DFT results

An In atom (with a share of the trapped electrons; neighbours O at 2.15, 2.25, 2.29 and 2.31 Å; nearest metal Zn at 2.88 Å; 2.98 Å from the defect) at interstitial H (charge -1; as a hydroxyl; nearest metals Zn at 2.3 Å, Ga at 2.3 Å, Ga at 2.5 Å, Ga at 2.6 Å and Zn at 2.9 Å) in amorphous-phase InGaZnO4 was studied in r2SCAN meta-GGA (remark: not checked against measurements; a learned potential made the glass; it may ionize in a larger cell; metals trap two of the electrons, and in HSE06 such forms are almost never as stable as charge +1; without the cell's charged background, about 0.2 eV higher per unit of positive charge; with the core hole its sign may differ), where its initial-state In 1s binding-energy shift (relative to its element's mean in the defect-free film) equals -0.17 eV and its initial-state In 1s binding-energy shift (relative to the same atom without the defect) equals -0.04 eV.